{"formula": "Ni(CH2CHCH2)/NiAl(100) (Al-terminated)", "xc": "rev-vdW-DF2", "d(Ni_ads–Al_surf), shortest [Å]": 2.32, "shortest adsorbate-surface Ni-Ni bond length [Å]": 2.60, "d(C_ads–Al_surf), shortest [Å]": 2.33, "maximum Ni-C bond length within the adsorbate [Å]": 2.15, "maximum C-H bond length within the adsorbate [Å]": 1.11, "C–C bond length in the adsorbate [Å]": 1.45}